First-principles data

## fluorinated (110) surface of rutile SnO<sub>2</sub> bearing 9.3 F atoms per nm², ligand transfer F* + Si(CH3)4 → CH3* + SiF(CH3)3, which hands CH3 to a top Sn atom (originally bonded to 5 O and 1 F), 1.29 nm^2 surface supercell
r2SCAN+rVV10 results
remark: sensitive to the slab's thickness
interatomic C-Sn distance in the activated complex (bond made by the reaction): 2.17 Å
interatomic Si-F distance in the activated complex (bond made by the reaction): 2.32 Å
silicon-carbon distance in the transition-state geometry, for the bond that breaks: 2.59 Å
fluorine-tin distance in the transition-state geometry, for the bond that breaks: 1.99 Å
lower bound on the magnitude of the transition-state imaginary frequency: 113 cm⁻¹